Suzuki phase Na<sub>6</sub>MnCl<sub>8</sub> was studied in hybrid DFT (HSE06), where its largest unsigned sphere-projected magnetic moment among manganese sites equals 4.53 μ_B. scheelite-type AgTcO<sub>4</sub> was studied in DFT (r2SCAN), where its dE_g/dP equals -94.3 meV/GPa, its theoretical bandgap volume deformation potential α<sub>V</sub> equals 4.69 eV, its theoretical a<sub>V</sub> (lowest direct gap) equals 3.88 eV and its bulk modulus B equals 49.8 GPa. orthorhombic Ga1 V2 [#62] was studied in DFT (r2SCAN), where its formation energy per atom equals -0.26 eV per atom. Within DFT (r2SCAN), monoclinic As2 B1 Cs2 Na1 [#12] is found to have a r²SCAN energy gap without spin-orbit interaction of 1.89 eV. Within r2SCAN+U, trigonal Mn1 O6 Pu1 Rb1 [#149] is found to have a nearest-neighbour bond length d(Mn–O) of 1.91 angstrom, a nearest-neighbour bond length d(Pu–O) of 2.00 angstrom and a nearest-neighbour bond length d(Rb–O) of 2.87 angstrom. Within r2SCAN + spin-orbit coupling, orthorhombic Mn1 Ta1 Ti1 [#74] is found to have a MAE density of 1.37 MJ/m³, a magneto-crystalline anisotropy energy E<sub>MCA</sub> of 0.41 meV per magnetic atom and a spin magnetisation of 0.12 T. Within r2SCAN+rVV10, trigonal Ba1 Pt1 Sr1 [#156] is found to have a V<sub>zz</sub>(Ba) of -2.24 ×10²¹ V/m², a Ba quadrupolar asymmetry parameter η<sub>Q</sub> of 0.00, a magnitude of the Ba quadrupole coupling constant of 12.8 MHz, a Ba NQR frequency ν<sub>NQR</sub> (highest line) of 6.39 MHz, a V<sub>zz</sub>(Sr) of 0.93 ×10²¹ V/m² and a Sr quadrupolar asymmetry parameter η<sub>Q</sub> of 0.00. monoclinic K2 Nd1 Pr1 Se4 [#10] was studied in r2SCAN+rVV10, where its formation energy per atom equals -2.03 eV per atom. Within r2SCAN+U, orthorhombic O4 V1 Zn2 [#74] is found to have an elastic constant C<sub>11</sub> of 274 GPa, an elastic constant C<sub>12</sub> of 116 GPa, an elastic constant C<sub>13</sub> of 146 GPa, an elastic constant C<sub>22</sub> of 273 GPa, an elastic constant C<sub>23</sub> of 163 GPa and an elastic constant C<sub>33</sub> of 238 GPa. hexagonal close-packed Ru was studied in DFT (r2SCAN), where its 4d-projected local density of states at the Fermi level per eV per ruthenium atom equals 0.72. monoclinic Au1 Mn2 N1 [#11] was studied in DFT (r2SCAN), where its elastic constant C<sub>46</sub> equals 4.2 GPa. Y3InO [P4/nmm] was studied in DFT (r2SCAN), where its 4d-projected local density of states at the Fermi level per eV per yttrium atom equals 0.39, its 5s-projected local density of states at the Fermi level per eV per indium atom equals 0.011, its 5p-projected local density of states at the Fermi level per eV per indium atom equals 0.21 and its 2p-projected local density of states at the Fermi level per eV per oxygen atom equals 0.033. monoclinic Ba1 Ga1 Zn1 [#12] was studied in DFT (r2SCAN), where its wavelength of the reflectance dip equals 660 nm and its reflectance at the dip minimum equals 44 %. Within DFT (r2SCAN), BaCr2S3 [Cmcm] is found to have a mean atomic volume of 22.7 A^3/atom. monoclinic Mn1 O12 P3 Ti1 Zn1 [#9] was studied in r2SCAN+U, where its elastic constant C<sub>44</sub> equals 54.9 GPa, its elastic constant C<sub>55</sub> equals 33.6 GPa, its elastic constant C<sub>66</sub> equals 18.2 GPa, its elastic constant C<sub>15</sub> equals -14.3 GPa, its elastic constant C<sub>25</sub> equals 13.1 GPa and its elastic constant C<sub>35</sub> equals 32.7 GPa. Within DFT (r2SCAN), La3Fe2 [C2/m] is found to have a magnetic moment of 0.00 μB per atom.